With PBEsol on r²SCAN+rVV10 geometries, we obtain for a cubic ZrO2 (111) slab model (space group P-43m, 5 cation layers, no substrate) (double-sided H2O adsorption, 4 per side per 45 Å² cell) (remark: the same calculation in r2SCAN+rVV10 missed its lab check; the film left that phase as it relaxed, and what it became depends on the search; the bare film was held to its symmetry) an adsorption energy per H2O relative to the bare film (negative if favorable) of -1.097 eV.

With r²SCAN on r²SCAN+rVV10 geometries, we obtain for a freestanding (001)-oriented HfO2 thin film 4 cation layers thick, cut from the ferroelectric orthorhombic Pca2_1 phase (polar direction c, O → 2 F exchanges at a density of 2 per 26 Å² per surface, face signs follow the as-cut polarization) (remark: not checked against measurements; the film left that phase as it relaxed, and what it became depends on the search; rough, as the bare film leaves this phase) a ΔE per O → 2 F exchange vs. the bare slab (HF in, H2O out, negative if favorable) of -2.654 eV.